| compound | space group | system | theory | energy relative to the P63 order [meV/atom] |
|---|---|---|---|---|
| ordered Ge0.5Si0.5O2 | P321 | P321 order with 25% unlike pairs | r2SCAN meta-GGA | -8.655 |